Calculated properties

| formula | space group | theory | result | experiment |
|---|---|---|---|---|
| HfMoSi | P-62m | r2SCAN | spin polarisation of the current, negative for the minority spin -19 %; lowest plasma frequency of any direction 2.13 eV; highest plasma frequency of any direction 3.29 eV; resistivity times mean free path 18.4 10⁻¹⁶ Ω m²; resistivity times mean free path, along the best axis 11.8 10⁻¹⁶ Ω m²; resistivity times mean free path, along the worst axis 25.5 10⁻¹⁶ Ω m² | - |
| NbPSi | P4/nmm | r²SCAN, from the optical spectrum | plasma energy of the free electrons 2.68 eV | - |
| BiO4Ta | C2/c | PBEsol | density 9.63 g/cm³ | BiO4Ta (phase not stated): density = 9.149 g/cm³ (from XRD lattice parameters) |
| Al2O7Sb2Sr | R32 | r2SCAN | calculated band gap 3.73 eV | - |
| HgO2Sr | P6_3/mmc | HSE06 | electronic permittivity 3.30; lowest optical vibration at Γ 26 cm⁻¹; highest vibration at Γ, with the longitudinal shift 732 cm⁻¹ | - |
| Cl2Se3Sn4 | P-3m1 | r²SCAN+rVV10, averaged at 300 K | mean hole mass 0.43 mₑ | - |
| Al5PdTh3 | P-62m | r2SCAN | calculated band gap 0.00 eV | - |
| KN2Nb | Pna2_1 | phonons at Γ and the response to a field (r²SCAN) | static permittivity, as AMSET was given it 14.0; polar phonon's effective energy 70 meV | - |
| ClF2Si | P2_1/c | r²SCAN+rVV10 | formation energy -2.55 eV/atom | - |
| Ca2I6Pb | P-31m | DD-r²SCANH with spin-orbit coupling | excess of the least direct gap over the band gap by DD-r2SCANH 0.00 eV | - |
| DyO6Pb2Sb | R3 | r2SCAN | formation energy -2.07 eV/atom | - |
| CuO2Pt | Pmmm | r2SCAN | density 10.14 g/cm³; energy above competing phases 60 meV/atom; cohesive energy 4.42 eV/atom; states at Fermi level 0.35 per eV per atom | - |